Computed values

GGA-PBEsol predicts that Mn2AuGe in P4/mmm has an elastic stiffness constant C12 of 124.5 GPa, an elastic stiffness constant C13 of 120.5 GPa, an elastic stiffness constant C33 of 234.3 GPa, an elastic stiffness constant C44 of 74.27 GPa, a maximum local spin moment of 2.711 μB and a VRH Poisson's ratio of 0.319.